nonpolar orthorhombic Pbcn polymorph of Hf₀.₅Zr₀.₅O₂ in which Ta occupies 12.5% of the metal positions and N occupies 6.25% of the anion positions, relaxed lattice parameters and positions (zero stress), one Hf₁₄Zr₁₄Ta₄O₆₀N₄ SQS, no configurational averaging; PBEsol (remark: not checked against measurements); E − E_Pca2_1: 76.4 meV per formula unit
monoclinic (P21/c) Hf0.5Zr0.5O2 with Mg on 3.12% of the cation sites and Ta on 6.25% of the cation sites, stress-free, one quasi-random Zr15Hf14Ta2MgO64 cell; r2SCAN+rVV10 (remark: not checked against measurements); E − E_Pca2_1: -38.2 meV per formula unit